DFT results

formula, system, method, remark, shortest bond length Al-O [Å], longest bond length Al-O [Å], bond length Al-F (to the adsorbate) [Å]
amorphous Al2O3 with 7.2 OH groups/nm², "surface Al atom (bonded to 5 O, and to F of the adsorbate; 1.9 Å below the adsorbate-free surface's top heavy atom) beside intact adsorbed HfF4, adsorbate coverage of 0.90 per nm²", r2SCAN+rVV10, "one small patch, and a learned potential made the glass; the surface is metastable, as it has a lower form; a bond of the surface opens", 1.85, 2.14, 1.81